PBEsol predicts that polar orthorhombic Hf0.5Zr0.5O2 whose cation sites are 6.25% Gd and 6.25% Sc, with 3.12% of the O sites vacant to compensate (stress-free, one quasi-random Hf14Zr14Gd2Sc2O62 cell) (remark: not checked against measurements; the polar phase is strongly distorted) has a Hill average of the bulk modulus, K_H of 197 GPa and a Hill shear modulus, G_H of 83 GPa.
r2SCAN+rVV10 gives Pca2₁ Hf0.5Zr0.5O2 with an uncompensated oxygen-vacancy concentration of 3.12% of the O sublattice (stress-free, one quasi-random Hf16Zr16O62 cell) (remark: not checked against measurements) a Hill average of the bulk modulus, K_H of 211 GPa and a Hill shear modulus, G_H of 112 GPa.
LDA predicts that polar orthorhombic (Pca21) HfO2 with In on 6.25% of the cation sites and Nb on 6.25% of the cation sites (stress-free, one quasi-random Hf28In2Nb2O64 cell) (remark: not checked against measurements) has a Hill average of the bulk modulus, K_H of 230 GPa and a Hill shear modulus, G_H of 115 GPa.
PBEsol gives polar orthorhombic (Pca21) Hf0.5Zr0.5O2 with Sb on 6.25% of the cation sites and compensating vacancies on 1.56% of the O sites (stress-free, one quasi-random Hf15Zr15Sb2O63 cell) (remark: not checked against measurements) a Hill average of the bulk modulus, K_H of 197 GPa and a Hill shear modulus, G_H of 99 GPa.
r2SCAN+rVV10 gives tetragonal (P42/nmc) ZrO2 with Al on 12.5% of the cation sites, Ti on 6.25% of the cation sites and compensating vacancies on 3.12% of the O sites (stress-free, one quasi-random Zr26Al4Ti2O62 cell) (remark: not checked against measurements; the tetragonal cell is distorted, and is tetragonal only on average) a Hill average of the bulk modulus, K_H of 139 GPa and a Hill shear modulus, G_H of 47 GPa.
r2SCAN+rVV10 gives HfO2:Zr in the polar orthorhombic phase at 25% cation substitution, the dopants filling adjacent (100) cation planes in turn (stress-free, Hf24Zr8O64 cell) (remark: not checked against measurements) a Hill average of the bulk modulus, K_H of 225 GPa and a Hill shear modulus, G_H of 119 GPa.
r2SCAN+rVV10 predicts that Pca2_1 HfO2:Sc with 6.25% Sc on the cation sublattice and 1.56% compensating plus 1.56% uncompensated V_O on the O sublattice (stress-free, one quasi-random Hf30Sc2O62 cell) (remark: not checked against measurements) has a Hill average of the bulk modulus, K_H of 221 GPa and a Hill shear modulus, G_H of 111 GPa.
PBEsol gives polar orthorhombic (Pca21) Hf0.5Zr0.5O2 with Y on 12.5% of the cation sites and Nb on 12.5% of the cation sites (stress-free, one quasi-random Hf12Zr12Y4Nb4O64 cell) (remark: not checked against measurements) a Hill average of the bulk modulus, K_H of 193 GPa and a Hill shear modulus, G_H of 99 GPa.
r2SCAN+rVV10 gives t-phase ZrO2 (space group P42/nmc) with 3.12 cation% Y and 3.12 cation% Nb (stress-free, one quasi-random Zr30YNbO64 cell) (remark: not checked against measurements) a Hill average of the bulk modulus, K_H of 192 GPa and a Hill shear modulus, G_H of 72 GPa.
PBEsol predicts that polar orthorhombic (space group No. 29, Pca2_1) Hf0.5Zr0.5O2 containing Nb on 12.5% of cation sites and compensating cation-site vacancies on 3.12% of cation sites (stress-free, one quasi-random Zr14Hf13Nb4O64 cell) (remark: not checked against measurements) has a Hill average of the bulk modulus, K_H of 179 GPa and a Hill shear modulus, G_H of 97 GPa.
r2SCAN+rVV10 gives monoclinic (P21/c) Hf0.5Zr0.5O2 with Al on 3.12% of the cation sites and F on 1.56% of the anion sites (stress-free, one quasi-random Zr16Hf15AlO63F cell) (remark: not checked against measurements) a Hill average of the bulk modulus, K_H of 186 GPa and a Hill shear modulus, G_H of 92 GPa.
r2SCAN+rVV10 gives monoclinic (P21/c) ZrO2 with Ni on 6.25% of the cation sites and compensating vacancies on 3.12% of the O sites (stress-free, one quasi-random Zr30Ni2O62 cell) (remark: not checked against measurements) a Hill average of the bulk modulus, K_H of 181 GPa and a Hill shear modulus, G_H of 85 GPa.
HSE06 predicts that polar orthorhombic (space group No. 29, Pca2_1) HfO2 containing Mo on 6.25% of cation sites and compensating cation-site vacancies on 3.12% of cation sites (stress-free, one quasi-random Hf29Mo2O64 cell) (remark: not checked against measurements) has a Hill average of the bulk modulus, K_H of 158 GPa and a Hill shear modulus, G_H of 97 GPa.
LDA gives HfO2 (polar orthorhombic Pca2₁) doped with Zn on 9.38% of the cation sublattice and charge-balanced by vacancies on 4.69% of O sites (stress-free, one quasi-random Hf29Zn3O61 cell) (remark: not checked against measurements) a Hill average of the bulk modulus, K_H of 211 GPa and a Hill shear modulus, G_H of 89 GPa.
r2SCAN+rVV10 predicts that polar orthorhombic (Pca21) HfO2 with In on 12.5% of the cation sites and Ta on 12.5% of the cation sites (stress-free, one quasi-random Hf24In4Ta4O64 cell) (remark: not checked against measurements) has a Hill average of the bulk modulus, K_H of 210 GPa and a Hill shear modulus, G_H of 112 GPa.
r2SCAN+rVV10 gives monoclinic P21/c ZrO2 doped with 3.12% Sn on the cation sites (stress-free, one quasi-random Zr31SnO64 cell) (remark: not checked against measurements) a Hill average of the bulk modulus, K_H of 167 GPa and a Hill shear modulus, G_H of 91 GPa.
r2SCAN+rVV10 predicts that tetragonal (P42/nmc) ZrO2 with Ga on 3.12% of the cation sites and Ta on 3.12% of the cation sites (stress-free, one quasi-random Zr30GaTaO64 cell) (remark: not checked against measurements) has a Hill average of the bulk modulus, K_H of 189 GPa and a Hill shear modulus, G_H of 67 GPa.
r2SCAN gives polar orthorhombic (Pca21) HfO2 with Y on 6.25% of the cation sites, Sc on 6.25% of the cation sites and compensating vacancies on 3.12% of the O sites (stress-free, one quasi-random Hf28Y2Sc2O62 cell) (remark: not checked against measurements) a Hill average of the bulk modulus, K_H of 211 GPa and a Hill shear modulus, G_H of 100 GPa.
LDA predicts that polar orthorhombic (Pca21) Hf0.5Zr0.5O2 with Sn on 12.5% of the cation sites (stress-free, one quasi-random Hf14Zr14Sn4O64 cell) (remark: not checked against measurements) has a Hill average of the bulk modulus, K_H of 210 GPa and a Hill shear modulus, G_H of 110 GPa.
r2SCAN+rVV10 gives polar orthorhombic HfO2 whose cation sites are 6.25% Gd and 3.12% Si, with 1.56% of the O sites vacant to compensate (stress-free, one quasi-random Hf29Gd2SiO63 cell) (remark: not checked against measurements) a Hill average of the bulk modulus, K_H of 209 GPa and a Hill shear modulus, G_H of 99 GPa.
HSE06 gives polar orthorhombic (Pca21) HfO2 with In on 6.25% of the cation sites and compensating vacancies on 1.56% of the O sites (stress-free, one quasi-random Hf30In2O63 cell) (remark: not checked against measurements) a Hill average of the bulk modulus, K_H of 217 GPa and a Hill shear modulus, G_H of 110 GPa.
HSE06 gives HfO2 (polar orthorhombic Pca2₁) doped with Mn on 9.38% of the cation sublattice and charge-balanced by vacancies on 4.69% of O sites (stress-free, one quasi-random Hf29Mn3O61 cell) (remark: not checked against measurements; the polar phase is strongly distorted; uncertain, as one strain is very soft) a Hill average of the bulk modulus, K_H of 185 GPa and a Hill shear modulus, G_H of 71 GPa.
LDA predicts that ZrO2 (polar orthorhombic Pca2₁) doped with Bi on 18.8% of the cation sublattice and charge-balanced by vacancies on 4.69% of O sites (stress-free, one quasi-random Zr26Bi6O61 cell) (remark: not checked against measurements; a more distorted form of the stress-free polar phase is lower; uncertain, as one strain is very soft) has a Hill average of the bulk modulus, K_H of 173 GPa and a Hill shear modulus, G_H of 74 GPa.
LDA gives ZrO2 (polar orthorhombic Pca2₁) doped with In on 12.5% of the cation sublattice and charge-balanced by vacancies on 3.12% of O sites (stress-free, one quasi-random Zr28In4O62 cell) (remark: not checked against measurements) a Hill average of the bulk modulus, K_H of 208 GPa and a Hill shear modulus, G_H of 90 GPa.